Computed values

GaAlN2 (space group P3m1) by HSE06@PBE => theoretical band gap 4.0 eV